First-principles data

Task: estimate the r²SCAN0 result for Nb8Al7MnO31F [No. 6].
Answer: volume per atom 11.8 Å3/atom

Q: What does DFT-r2SCAN give for Hf2ScN3 [No. 164]?
A: The volume per atom is 11.5 Å3/atom.

Task: estimate the DFT-r2SCAN result for CdSmRaPSe2 [No. 63].
Answer: volume per atom 29.0 Å3/atom

Task: estimate the r²SCAN+U result for CrSb2O6 [No. 15].
Answer: volume per atom 11.6 Å3/atom